With r²SCAN, we obtain for Zr6Ru7Ga16 (Fm-3m) an elastic constant (C11) of 195 GPa, an elastic constant (C12) of 128 GPa and an elastic constant (C44) of 97.7 GPa. With r²SCAN, we obtain for Ir₂O₁₂Sr₆Zn (C2/m, No. 12) an elastic constant (C46) of 0.2 GPa. With r²SCAN, we obtain for MgScO(BO3) (Pnma) an elastic constant (C11) of 291 GPa, an elastic constant (C12) of 71.0 GPa, an elastic constant (C13) of 101 GPa, an elastic constant (C22) of 217 GPa, an elastic constant (C23) of 94.7 GPa and an elastic constant (C33) of 285 GPa. With r²SCAN, we obtain for AsCoZr (Pnma, No. 62) an elastic constant (C44) of 102 GPa, an elastic constant (C55) of 102 GPa and an elastic constant (C66) of 115 GPa. Calculations on In₅SnY₆ (Immm, No. 71) with r²SCAN yield an elastic constant (C11) of 100 GPa, an elastic constant (C12) of 57.4 GPa, an elastic constant (C13) of 25.3 GPa, an elastic constant (C22) of 66.8 GPa, an elastic constant (C23) of 56.6 GPa and an elastic constant (C33) of 101 GPa. With r²SCAN, we obtain for SrPdCu2Ga (Imm2) an elastic constant (C11) of 111 GPa, an elastic constant (C12) of 46.4 GPa, an elastic constant (C13) of 72.9 GPa, an elastic constant (C22) of 109 GPa, an elastic constant (C23) of 77.5 GPa and an elastic constant (C33) of 107 GPa. Calculations on GaIrSn (I4/mmm, No. 139) with r²SCAN yield an elastic constant (C11) of 205 GPa, an elastic constant (C12) of 105 GPa, an elastic constant (C13) of 85.2 GPa, an elastic constant (C33) of 260 GPa, an elastic constant (C44) of 39.4 GPa and an elastic constant (C66) of 36.5 GPa. Calculations on ClF₂NaO₂ (Cmcm, No. 63) with r²SCAN yield an elastic constant (C44) of 8.7 GPa, an elastic constant (C55) of 7.2 GPa and an elastic constant (C66) of 3.4 GPa.